Relaxed structures from a DFT study of SiBrCH3 adsorbed on Si-terminated Mo5Si3(110)

They can include metastable forms and reference structures, such as a clean host or a free molecule. Learned potentials proposed many of the starting structures, and made any amorphous part.

A slab (BrCH3Mo30Si25), relaxed in rev-vdW-DF2 with the first 21 atoms held:
60
Lattice="10.0396 0 0 -0.743 10.012 0 0 0 25" pbc="T T F"
Si 9.141 0.834 6
Si 7.344 2.503 6
Si 5.547 4.172 6
Si 3.75 5.84 6
Si 1.953 7.509 6
Si 0.156 9.178 6
Mo 6.842 0.161 7.01
Mo 1.4 1.508 7.01
Mo 3.248 3.498 7.01
Mo 7.846 4.845 7.01
Mo -0.346 6.835 7.01
Mo 4.251 8.183 7.01
Si 4.121 0.834 7.129
Si 0.527 4.172 7.129
Si 6.973 7.509 7.129
Mo 8.93 2.409 8.058
Mo 5.758 2.597 8.058
Mo 5.335 5.746 8.058
Mo 2.164 5.935 8.058
Mo 1.741 9.083 8.058
Mo 8.61 9.272 8.058
Mo 5.002 0.017 9.425
Si 0.779 0.831 9.382
Si 7.463 0.836 9.38
Mo 3.24 1.652 9.426
Mo 1.41 3.352 9.419
Si 3.878 4.168 9.382
Si 7.229 4.184 9.409
Mo -0.359 4.995 9.437
Mo 7.858 6.687 9.432
Si 0.268 7.5 9.409
Si 3.624 7.513 9.38
Mo 6.09 8.329 9.418
Mo 8.941 2.428 10.727
Mo 5.755 2.593 10.725
Mo 5.359 5.759 10.732
Mo 2.146 5.922 10.727
Mo 1.746 9.088 10.725
Mo 8.598 9.248 10.732
Mo 6.838 0.156 11.735
Mo 1.405 1.513 11.738
Mo 3.244 3.494 11.738
Mo 4.256 8.187 11.735
Si 4.121 0.835 11.832
Si 0.548 4.152 11.799
Si 6.946 7.534 11.804
Mo 7.823 4.812 11.874
Mo -0.314 6.861 11.875
Si 9.141 0.831 12.745
Si 3.753 5.841 12.745
Si 7.351 2.474 12.772
Si 5.519 4.173 12.77
Si 1.983 7.505 12.772
Si 0.152 9.206 12.77
Si 8.78 5.831 13.972
H 0.448 4.243 14.855
Br 7.359 7.152 15.218
C -0.287 4.927 15.31
H 9.069 4.345 15.946
H 0.244 5.652 15.945

A slab (BrCH3Mo30Si25), relaxed in rev-vdW-DF2 with the first 21 atoms held:
60
Lattice="10.0396 0 0 -0.743 10.012 0 0 0 25" pbc="T T F"
Si 9.141 0.834 6
Si 7.344 2.503 6
Si 5.547 4.172 6
Si 3.75 5.84 6
Si 1.953 7.509 6
Si 0.156 9.178 6
Mo 6.842 0.161 7.01
Mo 1.4 1.508 7.01
Mo 3.248 3.498 7.01
Mo 7.846 4.845 7.01
Mo -0.346 6.835 7.01
Mo 4.251 8.183 7.01
Si 4.121 0.834 7.129
Si 0.527 4.172 7.129
Si 6.973 7.509 7.129
Mo 8.93 2.409 8.058
Mo 5.758 2.597 8.058
Mo 5.335 5.746 8.058
Mo 2.164 5.935 8.058
Mo 1.741 9.083 8.058
Mo 8.61 9.272 8.058
Mo 5.002 0.016 9.426
Si 0.779 0.833 9.38
Si 7.464 0.838 9.382
Mo 3.241 1.652 9.425
Mo 1.41 3.352 9.418
Si 3.876 4.167 9.38
Si 7.232 4.181 9.408
Mo -0.358 4.994 9.433
Mo 7.859 6.686 9.437
Si 0.271 7.496 9.409
Si 3.622 7.513 9.382
Mo 6.089 8.329 9.419
Mo 8.941 2.433 10.732
Mo 5.753 2.593 10.725
Mo 5.354 5.759 10.727
Mo 2.141 5.921 10.732
Mo 1.744 9.088 10.725
Mo 8.598 9.252 10.727
Mo 6.838 0.156 11.738
Mo 1.404 1.513 11.735
Mo 3.244 3.494 11.735
Mo 4.256 8.187 11.739
Si 4.121 0.834 11.833
Si 0.553 4.147 11.804
Si 6.95 7.529 11.798
Mo 7.813 4.819 11.873
Mo -0.325 6.869 11.875
Si 9.141 0.838 12.745
Si 3.746 5.84 12.745
Si 7.347 2.475 12.77
Si 5.516 4.176 12.772
Si 1.98 7.507 12.771
Si 0.148 9.207 12.772
Si 8.752 5.853 13.972
H 7.017 7.415 14.848
Br 0.135 4.539 15.222
C 7.767 6.751 15.305
H 7.252 6.021 15.948
H 8.441 7.351 15.934

A slab (BrCH3Mo30Si25), relaxed in rev-vdW-DF2 with the first 21 atoms held:
60
Lattice="10.0396 0 0 -0.743 10.012 0 0 0 25" pbc="T T F"
Si 9.141 0.834 6
Si 7.344 2.503 6
Si 5.547 4.172 6
Si 3.75 5.84 6
Si 1.953 7.509 6
Si 0.156 9.178 6
Mo 6.842 0.161 7.01
Mo 1.4 1.508 7.01
Mo 3.248 3.498 7.01
Mo 7.846 4.845 7.01
Mo -0.346 6.835 7.01
Mo 4.251 8.183 7.01
Si 4.121 0.834 7.129
Si 0.527 4.172 7.129
Si 6.973 7.509 7.129
Mo 8.93 2.409 8.058
Mo 5.758 2.597 8.058
Mo 5.335 5.746 8.058
Mo 2.164 5.935 8.058
Mo 1.741 9.083 8.058
Mo 8.61 9.272 8.058
Mo 5.003 0.014 9.429
Si 0.773 0.835 9.384
Si 7.47 0.829 9.382
Mo 3.24 1.656 9.429
Mo 1.409 3.349 9.418
Si 3.866 4.177 9.382
Si 7.204 4.184 9.374
Mo -0.357 4.989 9.424
Mo 7.85 6.691 9.433
Si 0.286 7.501 9.381
Si 3.629 7.499 9.381
Mo 6.089 8.325 9.432
Mo 8.954 2.425 10.725
Mo 5.729 2.583 10.716
Mo 2.165 5.909 10.748
Mo 1.759 9.12 10.718
Mo 8.594 9.25 10.739
Mo 5.318 5.754 10.778
Mo 6.828 0.15 11.738
Mo 7.881 4.855 11.708
Mo -0.352 6.82 11.728
Mo 4.269 8.232 11.727
Si 4.118 0.843 11.841
Mo 1.401 1.504 11.762
Mo 3.242 3.482 11.809
Si 0.536 4.173 11.803
Si 6.971 7.506 11.843
Si 7.341 2.496 12.731
Si 5.597 4.159 12.749
Si 1.95 7.529 12.716
Si 9.142 0.836 12.767
Si 0.159 9.173 12.764
Si 3.781 5.921 12.906
Si 2.992 4.023 14.231
Br 0.965 4.585 15.171
H 4.979 3.213 15.524
C 3.947 3.501 15.767
H 3.43 2.634 16.207
H 3.957 4.308 16.512

A slab (BrCH3Mo30Si25), relaxed in rev-vdW-DF2 with the first 21 atoms held:
60
Lattice="10.0396 0 0 -0.743 10.012 0 0 0 25" pbc="T T F"
Si 9.141 0.834 6
Si 7.344 2.503 6
Si 5.547 4.172 6
Si 3.75 5.84 6
Si 1.953 7.509 6
Si 0.156 9.178 6
Mo 6.842 0.161 7.01
Mo 1.4 1.508 7.01
Mo 3.248 3.498 7.01
Mo 7.846 4.845 7.01
Mo -0.346 6.835 7.01
Mo 4.251 8.183 7.01
Si 4.121 0.834 7.129
Si 0.527 4.172 7.129
Si 6.973 7.509 7.129
Mo 8.93 2.409 8.058
Mo 5.758 2.597 8.058
Mo 5.335 5.746 8.058
Mo 2.164 5.935 8.058
Mo 1.741 9.083 8.058
Mo 8.61 9.272 8.058
Mo 5.001 0.012 9.404
Si 0.774 0.834 9.422
Si 7.49 0.828 9.388
Mo 3.228 1.661 9.425
Mo 1.418 3.343 9.425
Si 3.874 4.172 9.372
Si 7.226 4.151 9.377
Mo -0.358 4.988 9.405
Mo 7.848 6.681 9.426
Si 0.272 7.531 9.388
Si 3.605 7.513 9.377
Mo 6.082 8.321 9.426
Mo 5.716 2.593 10.738
Mo 5.345 5.756 10.726
Mo 2.163 5.892 10.738
Mo 8.955 2.407 10.784
Mo 1.738 9.108 10.784
Mo 8.603 9.265 10.799
Mo 6.724 0.133 11.7
Mo 7.85 4.848 11.716
Mo -0.365 6.715 11.7
Mo 4.254 8.187 11.716
Si 4.119 0.796 11.767
Mo 3.26 3.511 11.796
Si 0.489 4.166 11.767
Si 6.973 7.509 11.829
Mo 1.428 1.538 11.928
Si 7.271 2.497 12.749
Si 1.952 7.435 12.749
Si 8.926 0.781 12.814
Si 5.569 4.212 12.784
Si 3.788 5.865 12.784
Si 0.118 8.96 12.814
Br 2.501 2.69 14.149
Si 0.517 0.557 14.326
C 0.756 0.81 16.169
H 0.509 1.843 16.45
H 1.797 0.599 16.451
H 0.088 0.119 16.701
